First-principles data

GGA-PBEsol run on rhombohedral InAuTe2 (R3m, No. 160), cadmium-on-gold substitution, 1 of 7 replaced finished: unit-cell parameter a = 4.579 angstrom, lattice constant c = 21.93 angstrom, average of the 4 shortest interatomic distances from the doping site = 2.824 angstrom, relative change in volume per atom = 1.495 %
GGA-PBE run on trigonal Nb3Ta2CN4 (P3m1, No. 156), oxygen-on-carbon substitution, 1 of 4 replaced finished: unit-cell parameter a = 2.969 angstrom, lattice constant c = 14.44 angstrom, average of the 6 shortest interatomic distances from the doping site = 2.265 angstrom, relative change in volume per atom = -0.232 %